Calculated properties

Al3 Sc7 [Immm], (121) surface by PBEsol → surface energy σ 1.4 J/m^2